DFT results

crystal	space group	case	functional	remark	hafnium-177 hyperfine interaction tensor eigenvalue closest to zero [MHz]	¹⁷⁷Hf A-tensor eigenvalue of intermediate magnitude [MHz]	¹⁷⁷Hf principal hyperfine coupling constant (largest in magnitude) [MHz]
monoclinic HfO2	P21/c	Al on Hf's site next to Y on Hf's site, charge -1, spin 1/2, about C1 symmetry, nucleus: Hf with 7 O at 2.07 to 2.21 Å, 3.17 Å from the atom with the most spin	HSE	this charge is never the stable one; the isotropic part lacks core polarization	-8.02	-8.32	-9.31